Calculated properties

PtSnS4 [C2/m], electrons by r2SCAN + spin-orbit coupling -> Seebeck coefficient at 600 K (doping 1e+18 per cm³) -731 μV/K, Seebeck coefficient at 600 K (doping 1e+19 per cm³) -533 μV/K, Seebeck coefficient at 600 K (doping 1e+20 per cm³) -337 μV/K, Seebeck coefficient at 600 K (doping 1e+21 per cm³) -156 μV/K
Sr2TaO3N [Cmcm], n-type carriers by r2SCAN + spin-orbit coupling -> Seebeck coefficient at 600 K (doping 1e+18 per cm³) -542 μV/K, Seebeck coefficient at 600 K (doping 1e+19 per cm³) -344 μV/K, Seebeck coefficient at 600 K (doping 1e+20 per cm³) -148 μV/K
LiAsF6·3H2O [P6_3mc], p-type conduction by HSE06 + spin-orbit coupling -> Seebeck coefficient at 600 K (doping 1e+18 per cm³) 753 μV/K, Seebeck coefficient at 600 K (doping 1e+19 per cm³) 554 μV/K, Seebeck coefficient at 600 K (doping 1e+20 per cm³) 356 μV/K, Seebeck coefficient at 600 K (doping 1e+21 per cm³) 157 μV/K
Sr2Zn3O5 [Immm], n-type carriers by r2SCAN + spin-orbit coupling (remark: The undoped crystal's own electrons and holes change the coefficient by 10 μV/K or more up to 10¹⁸ per cm³ at 900 K, and the second set's often at heavier doping and lower temperature too. Those values hang on the gap, and on giving electrons and holes the same relaxation time. r2SCAN usually makes a gap too narrow. HSE06 gives these bands a gap of 2.01 eV) -> Seebeck coefficient at 600 K (doping 1e+18 per cm³) -443 μV/K, Seebeck coefficient at 600 K (doping 1e+19 per cm³) -250 μV/K, Seebeck coefficient at 600 K (doping 1e+20 per cm³) -93 μV/K